Relaxed structures from a DFT study of As on Pt's site at the intrinsic stacking fault on (111) in Pt (Fm-3m)

They can include metastable forms and reference structures, such as a clean host or a free molecule. Learned potentials proposed many of the starting structures, and made any amorphous part.

A guest at one site (AsPt131), relaxed in r2SCAN with the slip held:
132
Lattice="8.3613 -4.8274 0 0 9.6548 0 0 0 25.1164" pbc="T T T"
Pt 5.575 -3.219 2.236
Pt 1.394 -0.803 2.24
Pt 4.179 -0.804 2.238
Pt 6.969 -0.805 2.236
Pt 0.001 1.608 2.24
Pt 2.786 1.608 2.24
Pt 5.573 1.609 2.236
Pt 1.394 4.021 2.238
Pt 4.18 4.022 2.236
Pt 6.97 4.024 2.238
Pt 0 6.438 2.236
Pt 2.787 6.438 2.236
Pt 6.971 -4.019 4.518
Pt 5.565 -1.604 4.505
Pt 8.36 -1.613 4.518
Pt 1.394 0.805 4.527
Pt 4.178 0.808 4.518
Pt 6.968 0.805 4.51
Pt 2.789 3.214 4.518
Pt 5.584 3.224 4.505
Pt 1.394 5.621 4.505
Pt 4.181 5.632 4.51
Pt 0.004 8.046 4.518
Pt 2.783 8.046 4.518
Pt 4.179 -2.413 6.784
Pt 6.961 -2.41 6.778
Pt 0.002 0.001 6.807
Pt 2.785 0.001 6.807
Pt 5.573 0.001 6.784
Pt 1.394 2.411 6.807
Pt 4.188 2.418 6.778
Pt 6.97 2.415 6.784
Pt 0 4.825 6.784
Pt 2.787 4.825 6.784
Pt 5.576 4.829 6.784
Pt 1.394 7.233 6.778
Pt 1.394 -0.8 9.084
Pt 4.187 -0.808 9.059
Pt 6.976 -0.807 9.05
Pt 0.004 1.607 9.084
Pt 2.783 1.607 9.084
Pt 5.568 1.604 9.05
Pt 8.36 1.617 9.05
Pt 1.394 4.03 9.059
Pt 4.173 4.02 9.05
Pt 6.961 4.019 9.059
Pt 2.789 6.445 9.05
Pt 5.58 6.431 9.05
Pt 5.581 -1.613 11.349
Pt 6.968 0.805 11.346
Pt 5.567 3.214 11.349
Pt 1.394 5.64 11.349
Pt 4.181 5.632 11.346
Pt 2.789 -1.604 11.358
As 1.394 0.805 11.367
Pt 4.177 0.801 11.358
Pt 0.005 3.217 11.358
Pt 2.782 3.217 11.358
Pt 8.359 3.223 11.358
Pt 6.971 5.628 11.358
Pt 5.564 -3.211 13.685
Pt 8.345 -3.209 13.672
Pt 4.166 -0.796 13.68
Pt 6.956 -0.799 13.685
Pt 2.803 1.618 13.672
Pt 5.584 1.616 13.685
Pt 1.394 4.006 13.68
Pt 4.192 4.028 13.685
Pt 6.982 4.031 13.68
Pt 0.001 6.424 13.685
Pt 2.786 6.424 13.685
Pt 1.394 8.831 13.672
Pt 2.79 -1.607 15.986
Pt 5.577 -1.611 15.984
Pt 1.394 0.805 15.969
Pt 4.181 0.801 15.986
Pt 6.968 0.805 15.988
Pt 0.003 3.22 15.986
Pt 2.784 3.22 15.986
Pt 5.571 3.216 15.984
Pt 8.358 3.22 15.986
Pt 1.394 5.636 15.984
Pt 4.181 5.632 15.988
Pt 6.968 5.629 15.986
Pt 0.001 0.001 18.25
Pt 2.786 0.001 18.25
Pt 1.394 2.412 18.25
Pt 4.184 -2.414 18.254
Pt 6.971 -2.415 18.253
Pt 5.576 -0.003 18.254
Pt 4.178 2.412 18.253
Pt 6.964 2.414 18.254
Pt 0.002 4.83 18.254
Pt 2.785 4.83 18.254
Pt 5.572 4.824 18.254
Pt 1.394 7.244 18.253
Pt 5.575 -3.219 20.525
Pt 1.394 -0.804 20.524
Pt 4.181 -0.805 20.525
Pt 6.969 -0.805 20.525
Pt 0.001 1.609 20.524
Pt 2.786 1.609 20.524
Pt 5.573 1.609 20.525
Pt 1.394 4.023 20.525
Pt 4.18 4.022 20.525
Pt 6.967 4.023 20.525
Pt 0 6.438 20.525
Pt 2.787 6.438 20.525
Pt 6.968 -4.023 22.802
Pt 2.787 -1.608 22.802
Pt 5.575 -1.61 22.802
Pt 1.394 0.805 22.803
Pt 4.18 0.804 22.802
Pt 6.968 0.805 22.799
Pt 0.001 3.218 22.802
Pt 2.786 3.218 22.802
Pt 5.574 3.218 22.802
Pt 1.394 5.633 22.802
Pt 4.181 5.632 22.799
Pt 0 8.046 22.802
Pt 4.181 -2.414 25.076
Pt 6.968 -2.414 25.078
Pt 0 0 25.08
Pt 2.787 0 25.08
Pt 5.574 0 25.076
Pt 1.394 2.414 25.08
Pt 4.181 2.414 25.078
Pt 6.968 2.413 25.076
Pt 0 4.827 25.076
Pt 2.787 4.827 25.076
Pt 5.574 4.828 25.076
Pt 1.394 7.241 25.078

A guest at one site (AsPt131), relaxed in r2SCAN with the slip held:
132
Lattice="8.3613 -4.8274 0 0 9.6548 0 0 0 25.1164" pbc="T T T"
Pt 5.574 -3.218 2.239
Pt 1.398 -0.797 2.238
Pt 4.176 -0.797 2.238
Pt 6.968 -0.805 2.239
Pt 0.009 1.609 2.238
As 2.787 1.609 2.237
Pt 5.565 1.609 2.238
Pt 1.398 4.015 2.238
Pt 4.176 4.015 2.238
Pt 6.968 4.023 2.239
Pt 0 6.437 2.239
Pt 2.787 6.436 2.239
Pt 6.975 -4.015 4.516
Pt 5.564 -1.607 4.516
Pt 8.355 -1.606 4.515
Pt 1.398 0.807 4.506
Pt 4.176 0.807 4.506
Pt 6.96 0.812 4.516
Pt 2.787 3.213 4.506
Pt 5.58 3.222 4.515
Pt 1.391 5.622 4.516
Pt 4.183 5.622 4.516
Pt 0.01 8.048 4.516
Pt 2.787 8.038 4.515
Pt 4.181 -2.414 6.791
Pt 6.968 -2.414 6.791
Pt 2.787 0 6.781
Pt 5.583 -0.005 6.799
Pt 1.393 2.414 6.781
Pt 4.181 2.414 6.781
Pt 6.968 2.413 6.791
Pt 0 4.828 6.791
Pt 2.787 4.837 6.799
Pt 5.574 4.828 6.791
Pt 8.353 4.822 6.799
Pt 1.393 7.241 6.791
Pt 5.574 -3.218 9.059
Pt 1.392 -0.801 9.056
Pt 4.182 -0.801 9.056
Pt 6.976 -0.809 9.065
Pt 0.002 1.606 9.056
Pt 2.787 1.609 9.052
Pt 5.572 1.606 9.056
Pt 1.397 4.023 9.056
Pt 4.177 4.023 9.056
Pt 6.959 4.018 9.065
Pt 0 6.437 9.059
Pt 2.787 6.446 9.065
Pt 6.967 -4.023 11.357
Pt 2.787 -1.609 11.356
Pt 5.575 -1.609 11.357
Pt 1.393 0.804 11.356
Pt 4.181 0.804 11.356
Pt 6.968 0.804 11.357
Pt 0 3.218 11.356
Pt 2.787 3.219 11.356
Pt 5.574 3.218 11.356
Pt 1.394 5.632 11.357
Pt 4.181 5.632 11.357
Pt -0.001 8.046 11.357
Pt 5.574 -3.218 13.685
Pt 1.395 -0.804 13.686
Pt 4.179 -0.804 13.686
Pt 6.966 -0.804 13.686
Pt 0.001 1.61 13.686
Pt 2.787 1.609 13.687
Pt 5.573 1.61 13.686
Pt 1.393 4.022 13.686
Pt 4.181 4.022 13.686
Pt 6.969 4.024 13.686
Pt 0 6.437 13.685
Pt 2.787 6.435 13.686
Pt 6.969 -4.022 15.983
Pt 5.573 -1.609 15.983
Pt 8.36 -1.609 15.983
Pt 1.394 0.805 15.987
Pt 4.18 0.805 15.987
Pt 6.967 0.805 15.983
Pt 2.787 3.218 15.987
Pt 5.575 3.219 15.983
Pt 1.393 5.631 15.983
Pt 4.181 5.631 15.983
Pt 0.001 8.046 15.983
Pt 2.787 8.044 15.983
Pt 4.181 -2.412 18.248
Pt 6.969 -2.415 18.248
Pt 6.967 2.413 18.248
Pt 0.001 4.827 18.248
Pt 5.573 4.827 18.248
Pt 1.393 7.242 18.248
Pt 0 0 18.25
Pt 2.787 0.001 18.252
Pt 5.574 0 18.25
Pt 1.394 2.413 18.252
Pt 4.18 2.413 18.252
Pt 2.787 4.828 18.25
Pt 5.574 -3.218 20.52
Pt 1.397 -0.804 20.524
Pt 4.178 -0.804 20.524
Pt 6.96 -0.8 20.514
Pt 0.002 1.612 20.524
Pt 2.787 1.609 20.53
Pt 5.572 1.612 20.524
Pt 1.393 4.02 20.524
Pt 4.182 4.02 20.524
Pt 6.975 4.027 20.514
Pt 0 6.437 20.52
Pt 2.787 6.428 20.514
Pt 6.968 -4.022 22.799
Pt 5.573 -1.609 22.799
Pt 8.352 -1.604 22.79
Pt 1.393 0.805 22.81
Pt 4.181 0.805 22.81
Pt 6.968 0.805 22.799
Pt 2.787 3.218 22.81
Pt 5.584 3.224 22.79
Pt 1.393 5.631 22.799
Pt 4.181 5.631 22.799
Pt 0.001 8.045 22.799
Pt 2.787 8.035 22.79
Pt 4.183 -2.405 25.078
Pt 6.974 -2.42 25.078
Pt 2.787 0.004 25.088
Pt 5.58 -0.003 25.079
Pt 1.397 2.412 25.088
Pt 4.177 2.412 25.088
Pt 6.961 2.407 25.078
Pt 0.009 4.825 25.078
Pt 2.787 4.834 25.079
Pt 5.565 4.825 25.078
Pt 8.355 4.824 25.079
Pt 1.391 7.25 25.078

A guest at one site (AsPt131), relaxed in r2SCAN with the slip held:
132
Lattice="8.3613 -4.8274 0 0 9.6548 0 0 0 25.1164" pbc="T T T"
Pt 5.57 -3.216 2.238
Pt 1.389 -0.802 2.229
Pt 4.175 -0.799 2.239
Pt 6.966 -0.813 2.239
Pt 0 1.604 2.229
Pt 2.791 1.612 2.238
Pt 5.582 1.611 2.239
Pt 1.396 4.015 2.239
Pt 4.187 4.029 2.239
Pt 6.972 4.025 2.229
Pt 0 6.432 2.238
Pt 2.779 6.439 2.239
Pt 6.968 -4.023 4.509
Pt 2.796 -1.614 4.527
Pt 5.574 -1.609 4.519
Pt 1.394 0.805 4.509
Pt 4.181 0.805 4.519
Pt 6.968 0.804 4.519
Pt 0 3.229 4.527
Pt 2.787 3.219 4.519
Pt 5.565 3.213 4.527
Pt 1.394 5.632 4.519
Pt 4.18 5.632 4.519
Pt 0 8.046 4.509
Pt 4.188 -2.418 6.799
Pt 6.97 -2.414 6.789
Pt 0 0 6.783
Pt 2.785 -0.002 6.789
Pt 5.574 0 6.793
Pt 1.391 2.413 6.789
Pt 4.174 2.41 6.799
Pt 6.967 2.416 6.789
Pt 0 4.835 6.799
Pt 2.787 4.827 6.793
Pt 5.576 4.826 6.789
Pt 1.394 7.244 6.789
Pt 5.575 -3.219 9.057
Pt 1.393 -0.804 9.055
Pt 4.18 -0.804 9.058
Pt 6.968 -0.806 9.058
Pt 0 1.609 9.055
Pt 2.786 1.608 9.057
Pt 5.575 1.61 9.058
Pt 1.394 4.022 9.058
Pt 4.182 4.023 9.058
Pt 6.968 4.023 9.055
Pt 0 6.438 9.057
Pt 2.786 6.437 9.058
Pt 6.968 -4.023 11.354
Pt 2.788 -1.61 11.357
Pt 5.575 -1.609 11.355
Pt 1.393 0.804 11.354
Pt 4.181 0.804 11.355
Pt 6.967 0.805 11.355
Pt 0 3.22 11.357
Pt 2.787 3.219 11.355
Pt 5.573 3.218 11.357
Pt 1.394 5.632 11.355
Pt 4.181 5.631 11.355
Pt 0 8.046 11.354
Pt 5.573 -3.218 13.683
Pt 1.393 -0.804 13.686
Pt 4.181 -0.804 13.684
Pt 6.967 -0.805 13.684
Pt 0 1.609 13.686
Pt 2.788 1.61 13.683
Pt 5.575 1.609 13.684
Pt 1.394 4.023 13.684
Pt 4.181 4.023 13.684
Pt 6.968 4.023 13.686
Pt 0 6.435 13.683
Pt 2.787 6.436 13.684
Pt 6.968 -4.023 15.984
Pt 2.786 -1.608 15.983
Pt 5.575 -1.61 15.982
Pt 1.393 0.804 15.984
Pt 4.18 0.804 15.982
Pt 6.968 0.806 15.982
Pt 0 3.217 15.983
Pt 2.786 3.218 15.982
Pt 5.575 3.219 15.983
Pt 1.394 5.633 15.982
Pt 4.182 5.631 15.982
Pt 0 8.046 15.984
Pt 4.174 -2.41 18.241
Pt 5.574 0 18.247
Pt 4.188 2.418 18.241
Pt 0 4.819 18.241
Pt 2.787 4.827 18.247
Pt 6.967 -2.416 18.251
Pt 0 0 18.257
Pt 2.785 0.002 18.251
Pt 1.394 2.411 18.251
Pt 6.97 2.414 18.251
Pt 5.576 4.829 18.251
Pt 1.391 7.242 18.251
Pt 5.565 -3.213 20.513
Pt 1.394 -0.805 20.531
Pt 4.181 -0.805 20.521
Pt 6.968 -0.804 20.521
Pt 0 1.609 20.531
Pt 2.796 1.614 20.513
Pt 5.574 1.609 20.521
Pt 1.394 4.023 20.521
Pt 4.18 4.023 20.521
Pt 6.968 4.023 20.531
Pt 0 6.426 20.513
Pt 2.787 6.436 20.521
Pt 6.972 -4.025 22.811
Pt 2.791 -1.612 22.802
Pt 5.582 -1.611 22.801
Pt 1.389 0.802 22.811
Pt 4.175 0.799 22.801
Pt 6.966 0.813 22.801
Pt 0 3.223 22.802
Pt 2.779 3.216 22.801
Pt 5.57 3.216 22.802
Pt 1.396 5.64 22.801
Pt 4.187 5.626 22.801
Pt 0 8.051 22.811
Pt 4.181 -2.414 25.078
Pt 6.972 -2.422 25.078
As 0 0 25.078
Pt 2.778 0 25.078
Pt 5.574 0 25.078
Pt 1.389 2.405 25.078
Pt 4.181 2.414 25.078
Pt 6.972 2.422 25.078
Pt 0 4.827 25.078
Pt 2.787 4.827 25.078
Pt 5.584 4.827 25.078
Pt 1.389 7.249 25.078

A guest at one site (AsPt131), relaxed in r2SCAN with the slip held:
132
Lattice="8.3613 -4.8274 0 0 9.6548 0 0 0 25.1164" pbc="T T T"
Pt 5.575 -3.22 2.233
Pt 1.393 -0.803 2.238
Pt 4.182 -0.805 2.238
Pt 6.97 -0.805 2.233
Pt 0.001 1.608 2.238
Pt 2.786 1.608 2.239
Pt 5.573 1.608 2.234
Pt 1.394 4.024 2.238
Pt 4.179 4.022 2.234
Pt 6.967 4.022 2.237
Pt 0 6.438 2.233
Pt 2.787 6.438 2.233
Pt 6.971 -4.021 4.514
Pt 2.784 -1.608 4.514
Pt 5.567 -1.605 4.504
Pt 1.394 0.805 4.522
Pt 4.178 0.807 4.514
Pt 6.968 0.805 4.507
Pt 0 3.215 4.514
Pt 2.787 3.214 4.515
Pt 5.581 3.222 4.504
Pt 1.394 5.624 4.504
Pt 4.181 5.632 4.507
Pt 0.003 8.048 4.514
Pt 6.956 -2.406 6.769
Pt 0.003 0.002 6.801
Pt 2.784 0.001 6.8
Pt 5.571 0.004 6.782
Pt 8.359 -0.004 6.782
Pt 1.393 2.41 6.8
Pt 4.192 2.42 6.772
Pt 6.972 2.415 6.781
Pt 2.788 4.823 6.782
Pt 5.577 4.831 6.781
Pt 1.394 7.228 6.769
Pt 4.176 7.242 6.782
Pt 5.581 -3.221 9.046
Pt 6.977 -0.811 9.047
Pt 5.571 1.605 9.047
Pt 4.175 4.022 9.047
Pt 0.001 6.443 9.046
Pt 2.786 6.448 9.046
Pt 1.389 -0.793 9.071
Pt 4.18 -0.804 9.053
Pt 0.008 1.599 9.072
Pt 2.777 1.604 9.069
Pt 1.393 4.022 9.053
Pt 6.968 4.023 9.052
Pt 2.756 -1.587 11.341
Pt 5.573 -1.614 11.343
Pt 4.175 0.802 11.344
Pt 6.967 0.783 11.344
Pt 0.006 3.181 11.341
Pt 2.784 3.221 11.344
Pt 5.564 3.213 11.343
Pt 8.341 3.214 11.34
Pt 1.388 5.633 11.343
Pt 4.165 5.645 11.344
Pt 6.958 5.617 11.34
As 1.49 0.856 11.672
Pt 8.33 -3.204 13.677
Pt 4.172 -0.803 13.677
Pt 6.953 -0.8 13.681
Pt 2.824 1.631 13.703
Pt 5.593 1.617 13.682
Pt 8.359 1.593 13.679
Pt 1.39 4.014 13.677
Pt 4.196 4.035 13.683
Pt 6.979 4.029 13.671
Pt 2.784 6.422 13.681
Pt 5.559 6.443 13.679
Pt 1.391 8.816 13.677
Pt 2.791 -1.607 15.988
Pt 5.579 -1.613 15.985
Pt 1.392 0.804 15.986
Pt 4.185 0.799 15.994
Pt 6.969 0.803 15.987
Pt 0.003 3.22 15.988
Pt 2.784 3.225 15.994
Pt 5.57 3.216 15.983
Pt 8.356 3.22 15.985
Pt 1.393 5.637 15.985
Pt 4.18 5.634 15.987
Pt 6.966 5.627 15.985
Pt 4.185 -2.414 18.255
Pt 6.972 -2.417 18.253
Pt 2.788 0 18.256
Pt 5.58 -0.005 18.258
Pt 1.394 2.414 18.256
Pt 4.177 2.412 18.256
Pt 6.962 2.412 18.254
Pt 0.002 4.832 18.255
Pt 2.785 4.834 18.258
Pt 5.57 4.824 18.254
Pt 8.36 4.827 18.253
Pt 1.393 7.247 18.253
Pt 5.576 -3.219 20.524
Pt 1.393 -0.804 20.526
Pt 4.182 -0.805 20.527
Pt 6.971 -0.807 20.526
Pt 0.001 1.608 20.526
Pt 2.787 1.609 20.528
Pt 5.573 1.608 20.526
Pt 1.394 4.024 20.527
Pt 4.179 4.022 20.526
Pt 6.966 4.022 20.525
Pt 0 6.439 20.524
Pt 2.787 6.44 20.526
Pt 6.968 -4.024 22.802
Pt 2.787 -1.608 22.803
Pt 5.576 -1.61 22.801
Pt 1.394 0.805 22.804
Pt 4.18 0.804 22.804
Pt 6.968 0.804 22.799
Pt 0.001 3.218 22.803
Pt 2.786 3.218 22.804
Pt 5.573 3.217 22.801
Pt 1.394 5.634 22.801
Pt 4.181 5.632 22.799
Pt 0 8.047 22.802
Pt 4.181 -2.414 25.075
Pt 6.968 -2.414 25.077
Pt -0.001 0 25.08
Pt 2.788 0 25.081
Pt 5.575 0 25.075
Pt 1.394 2.414 25.081
Pt 4.181 2.414 25.078
Pt 6.968 2.413 25.074
Pt 0 4.828 25.075
Pt 2.787 4.828 25.075
Pt 5.574 4.827 25.075
Pt 1.393 7.242 25.077

A guest at one site (AsPt131), relaxed in r2SCAN with the slip held:
132
Lattice="8.3613 -4.8274 0 0 9.6548 0 0 0 25.1164" pbc="T T T"
Pt 5.574 -3.218 2.228
Pt 1.396 -0.804 2.233
Pt 4.178 -0.803 2.233
Pt 6.961 -0.801 2.224
Pt 0.003 1.611 2.233
Pt 2.787 1.609 2.241
Pt 5.572 1.611 2.233
Pt 1.393 4.02 2.233
Pt 4.181 4.02 2.233
Pt 6.974 4.027 2.224
Pt 0 6.436 2.228
Pt 2.787 6.429 2.224
Pt 6.97 -4.019 4.507
Pt 5.57 -1.609 4.508
Pt 8.347 -1.601 4.494
Pt 1.395 0.805 4.519
Pt 4.179 0.805 4.519
Pt 6.965 0.808 4.508
Pt 2.787 3.217 4.519
Pt 5.589 3.227 4.494
Pt 1.392 5.628 4.507
Pt 4.183 5.629 4.507
Pt 0.004 8.045 4.507
Pt 2.787 8.029 4.494
Pt 4.181 -2.402 6.779
Pt 6.978 -2.419 6.779
Pt 0.002 0.001 6.78
Pt 2.787 0.017 6.789
Pt 5.572 0.001 6.781
Pt 1.408 2.405 6.788
Pt 4.166 2.406 6.789
Pt 6.957 2.408 6.779
Pt 0.01 4.821 6.779
Pt 2.787 4.826 6.78
Pt 5.564 4.822 6.779
Pt 1.393 7.252 6.779
Pt 5.575 -3.217 9.039
Pt 1.402 -0.793 9.041
Pt 4.171 -0.791 9.041
Pt 6.969 -0.805 9.04
Pt 0.017 1.61 9.041
Pt 5.558 1.611 9.041
Pt 1.401 4.008 9.041
Pt 4.175 4.01 9.041
Pt 6.967 4.022 9.04
Pt 0 6.435 9.039
Pt 2.787 6.438 9.04
As 2.785 1.611 9.399
Pt 2.787 -1.604 11.348
Pt 5.585 -1.617 11.342
Pt 6.98 0.799 11.342
Pt 0.005 3.215 11.348
Pt 5.569 3.216 11.348
Pt 8.35 3.209 11.342
Pt 1.391 5.646 11.342
Pt 4.183 5.646 11.342
Pt 6.955 5.627 11.342
Pt 1.359 0.784 11.373
Pt 4.215 0.785 11.372
Pt 2.788 3.259 11.373
Pt 5.575 -3.218 13.679
Pt 8.356 -3.208 13.693
Pt 4.174 -0.814 13.693
Pt 6.955 -0.797 13.681
Pt 2.787 1.609 13.694
Pt 5.579 1.62 13.693
Pt 1.382 4.022 13.693
Pt 4.193 4.022 13.693
Pt 6.981 4.03 13.681
Pt 0 6.436 13.679
Pt 2.788 6.421 13.681
Pt 1.4 8.84 13.693
Pt 6.968 -4.022 15.984
Pt 5.573 -1.609 15.984
Pt 8.357 -1.606 15.988
Pt 1.394 0.805 15.986
Pt 4.18 0.805 15.986
Pt 6.967 0.806 15.984
Pt 2.787 3.218 15.986
Pt 5.579 3.221 15.989
Pt 1.393 5.631 15.984
Pt 4.182 5.631 15.984
Pt 0.001 8.045 15.984
Pt 2.787 8.04 15.989
Pt 4.18 -2.414 18.251
Pt 6.968 -2.413 18.251
Pt 0 0 18.252
Pt 2.787 0 18.252
Pt 5.574 0 18.252
Pt 1.394 2.413 18.252
Pt 4.18 2.414 18.252
Pt 6.968 2.414 18.251
Pt -0.001 4.827 18.251
Pt 2.787 4.827 18.252
Pt 5.575 4.827 18.251
Pt 1.394 7.241 18.251
Pt 5.574 -3.218 20.518
Pt 1.393 -0.803 20.523
Pt 4.181 -0.803 20.523
Pt 6.97 -0.806 20.521
Pt 0.001 1.608 20.523
Pt 2.787 1.609 20.525
Pt 5.573 1.608 20.523
Pt 1.395 4.023 20.523
Pt 4.179 4.023 20.523
Pt 6.965 4.022 20.521
Pt 0 6.436 20.518
Pt 2.787 6.439 20.521
Pt 2.787 -1.608 22.797
Pt 5.575 -1.609 22.795
Pt 1.393 0.804 22.802
Pt 4.182 0.804 22.803
Pt 6.969 0.804 22.795
Pt 0.001 3.218 22.797
Pt 2.787 3.219 22.802
Pt 5.573 3.218 22.797
Pt 8.36 3.218 22.795
Pt 1.394 5.633 22.795
Pt 4.18 5.633 22.795
Pt 6.967 5.631 22.795
Pt 4.182 -2.412 25.07
Pt 6.969 -2.416 25.069
Pt 2.787 0.001 25.075
Pt 5.576 -0.001 25.075
Pt 1.394 2.413 25.075
Pt 4.18 2.413 25.075
Pt 6.966 2.412 25.07
Pt 0.002 4.827 25.069
Pt 2.787 4.83 25.074
Pt 5.572 4.827 25.07
Pt 8.359 4.826 25.074
Pt 1.392 7.243 25.07

A guest at one site (AsPt131), relaxed in r2SCAN with the slip held:
132
Lattice="8.3613 -4.8274 0 0 9.6548 0 0 0 25.1164" pbc="T T T"
Pt 5.559 -3.21 2.225
Pt 1.393 -0.804 2.244
Pt 4.18 -0.802 2.236
Pt 6.966 -0.808 2.237
Pt 0 1.608 2.246
Pt 2.802 1.617 2.225
Pt 5.578 1.609 2.236
Pt 1.395 4.019 2.237
Pt 4.182 4.026 2.236
Pt 6.968 4.024 2.244
Pt 0 6.42 2.224
Pt 2.783 6.437 2.236
Pt 6.977 -4.029 4.519
Pt 2.787 -1.608 4.513
Pt 5.582 -1.613 4.516
Pt 1.384 0.799 4.519
Pt 4.175 0.8 4.515
Pt 6.967 0.813 4.515
Pt 0 3.216 4.516
Pt 2.779 3.214 4.516
Pt 5.575 3.219 4.513
Pt 1.394 5.64 4.515
Pt 4.186 5.627 4.515
Pt 0 8.058 4.514
Pt 4.176 -2.41 6.785
Pt 6.971 -2.427 6.78
Pt 2.777 0.005 6.779
Pt 5.577 0.001 6.788
Pt 1.39 2.4 6.78
Pt 4.186 2.417 6.785
Pt 6.978 2.426 6.778
Pt 0 4.823 6.786
Pt 2.785 4.829 6.788
Pt 5.584 4.833 6.779
Pt 1.383 7.254 6.778
As 0 9.641 7.024
Pt 5.563 -3.212 9.053
Pt 1.403 -0.809 9.059
Pt 4.178 -0.797 9.055
Pt 6.965 -0.813 9.056
Pt 0 1.618 9.057
Pt 2.799 1.615 9.053
Pt 5.583 1.609 9.055
Pt 1.397 4.015 9.056
Pt 4.183 4.03 9.055
Pt 6.958 4.019 9.059
Pt 0 6.425 9.053
Pt 2.778 6.437 9.055
Pt 6.97 -4.023 11.352
Pt 2.814 -1.625 11.369
Pt 5.587 -1.61 11.361
Pt 1.392 0.804 11.352
Pt 4.172 0.794 11.36
Pt 6.962 0.816 11.361
Pt 0 3.249 11.371
Pt 2.775 3.217 11.361
Pt 5.548 3.203 11.369
Pt 1.399 5.644 11.361
Pt 4.189 5.622 11.36
Pt 0 8.047 11.352
Pt 5.576 -3.218 13.688
Pt 1.393 -0.805 13.682
Pt 4.182 -0.804 13.697
Pt 6.967 -0.803 13.698
Pt 0 1.608 13.683
Pt 2.785 1.609 13.688
Pt 5.573 1.608 13.697
Pt 1.395 4.025 13.698
Pt 4.179 4.024 13.697
Pt 6.968 4.022 13.682
Pt 0 6.437 13.687
Pt 2.789 6.435 13.697
Pt 6.967 -4.023 15.984
Pt 2.784 -1.607 15.989
Pt 5.572 -1.61 15.991
Pt 1.394 0.805 15.984
Pt 4.182 0.806 15.991
Pt 6.97 0.803 15.991
Pt 0 3.214 15.99
Pt 2.789 3.217 15.991
Pt 5.577 3.22 15.989
Pt 1.392 5.631 15.991
Pt 4.18 5.634 15.991
Pt 0 8.046 15.983
Pt 4.18 -2.414 18.254
Pt 6.968 -2.415 18.255
Pt 0 0.001 18.252
Pt 2.786 0 18.254
Pt 5.575 0 18.254
Pt 1.393 2.412 18.255
Pt 4.181 2.413 18.254
Pt 6.969 2.416 18.254
Pt 0 4.827 18.254
Pt 2.787 4.827 18.254
Pt 5.575 4.827 18.254
Pt 1.393 7.243 18.254
Pt 5.574 -3.218 20.524
Pt 1.394 -0.804 20.528
Pt 4.181 -0.805 20.523
Pt 6.968 -0.805 20.524
Pt 0 1.609 20.529
Pt 2.788 1.609 20.524
Pt 5.574 1.61 20.523
Pt 1.393 4.023 20.524
Pt 4.181 4.023 20.523
Pt 6.968 4.023 20.528
Pt 0 6.437 20.524
Pt 2.787 6.437 20.523
Pt 6.968 -4.023 22.802
Pt 2.789 -1.61 22.802
Pt 5.576 -1.609 22.799
Pt 1.393 0.804 22.802
Pt 4.18 0.803 22.799
Pt 6.967 0.806 22.799
Pt 0 3.22 22.804
Pt 2.785 3.218 22.799
Pt 5.572 3.217 22.802
Pt 1.394 5.634 22.799
Pt 4.181 5.63 22.799
Pt 0 8.046 22.801
Pt 4.175 -2.41 25.07
Pt 6.967 -2.417 25.078
Pt 0 0 25.083
Pt 2.785 0.002 25.077
Pt 5.575 0 25.075
Pt 1.394 2.411 25.078
Pt 4.187 2.417 25.07
Pt 6.97 2.415 25.077
Pt 0 4.82 25.071
Pt 2.787 4.827 25.075
Pt 5.576 4.829 25.077
Pt 1.391 7.242 25.077
